Within DFT-HSE06, sulfur incorporated on the oxygen sublattice in trigonal yttrium oxyfluoride (with the pure elements as reservoirs) (remark: not checked against measurements) is found to have a formation energy ΔEf with the Fermi level at the center of the bandgap of 4.49 eV, a most stable charge state with the Fermi level at midgap of 0.00 e, an E_f(q = +2, EF = E_VBM) of 0.46 eV, an E_f(q = 0, EF = E_VBM) of 4.49 eV, an E_f(q = -1, EF = E_VBM) of 10.54 eV and an E_f(q = -2, EF = E_VBM) of 16.73 eV. Gallium incorporated on the zirconium sublattice in ordered Hf0.5Zr0.5O2 (P-1) (an ordered alloy, with the pure elements as reservoirs) was studied in rev-vdW-DF2 with HSE06 band edges (remark: not checked against measurements), where its formation energy ΔEf with the Fermi level at the center of the bandgap equals 6.05 eV and its most stable charge state with the Fermi level at midgap equals -1 e. Ti on Sn's site in alpha-SnO (P4/nmm) (with the pure elements as reservoirs) was studied in rev-vdW-DF2 with HSE06 band edges (remark: an unsure finite-size correction; not checked against measurements), where its formation energy ΔEf with the Fermi level at the center of the bandgap equals -1.76 eV and its most stable charge state with the Fermi level at midgap equals 1 e. Strontium incorporated on the zinc sublattice in wurtzite zinc oxide (P6_3mc) (with the pure elements as reservoirs) was studied in DFT-HSE06 (remark: not checked against measurements), where its formation energy ΔEf with the Fermi level at the center of the bandgap equals -1.45 eV, its most stable charge state with the Fermi level at midgap equals 0.00 e and its E_f(q = 0, EF = E_VBM) equals -1.45 eV. Interstitial zinc in tetragonal barium titanate (with the pure elements as reservoirs) was studied in r2SCAN with HSE06 band edges (remark: the perfect host is probably unstable at 0 K; a lower state may be missing; not checked against measurements), where its formation energy ΔEf with the Fermi level at the center of the bandgap equals 1.44 eV and its most stable charge state with the Fermi level at midgap equals 2 e. Strontium incorporated on the tungsten sublattice in 2H-tungsten disulfide (P6_3/mmc) (with the pure elements as reservoirs) was studied in rev-vdW-DF2 with HSE06 band edges (remark: not converged with the cell's size; a lower state may be missing; not checked against measurements), where its formation energy ΔEf with the Fermi level at the center of the bandgap equals 3.35 eV and its most stable charge state with the Fermi level at midgap equals -2 e. Within rev-vdW-DF2 with HSE06 band edges, As on W's site in 2H-WSe2 (P63/mmc) (with the pure elements as reservoirs) (remark: not checked against measurements) is found to have a formation energy ΔEf with the Fermi level at the center of the bandgap of 3.87 eV and a most stable charge state with the Fermi level at midgap of -1 e. Se on N's site in h-BN (P63/mmc) (with the pure elements as reservoirs) was studied in DFT-HSE06 (remark: not checked against measurements), where its formation energy ΔEf with the Fermi level at the center of the bandgap equals 6.34 eV, its most stable charge state with the Fermi level at midgap equals 1 e, its E_f(q = +1, EF = E_VBM) equals 3.58 eV, its E_f(q = 0, EF = E_VBM) equals 7.47 eV and its E_f(q = -1, EF = E_VBM) equals 11.81 eV.